crystal; space group; functional; cell volume per atom [Å³ per atom]
CuSnO2; P4mm; DFT (LDA); 13.6
FeNi2Zn; #47; MACE-MPA-0 (machine-learned potential); 11.9
MgCdZn2S4; #8; DFT-PBEsol; 21.4
PbSnO2; #99; DFT (LDA); 17.7
MnW; #221; SevenNet-0 (machine-learned potential); 13.7
Zn3STe2; #119; Stillinger-Weber (force field); 25.5
Cd3HgTe4; P-43m; DFT-r2SCAN; 35.3
HfZrO4; #4; SevenNet-0+D3(BJ) (machine-learned potential); 11.6
YAl3P3N; #8; DFT-PBEsol; 19.4
Ru2CSi; #4; DFT-PBEsol; 11.9
Zn4S3Te; #38; DFT-PBEsol; 21.3
Ga4Sb3P; #215; DFT-PBE; 27.6